First-principles data

1. empty Mo site on the Si-terminated C11b MoSi2(101) surface, ideal cut, lowest-energy termination: RPBE (remark: the same calculation in r2SCAN missed its lab check on pure metals' adatoms; its lowest form is Si vacancy plus Si on Mo's site; a lower path may exist; may depend on the cell's size; may not be converged with the cell's size; uses lower magnetic states in which it wasn't relaxed; this ideal face wouldn't be stable in equilibrium) migration barrier counted from the lowest metastable state on its path (across [010]) 3.31 eV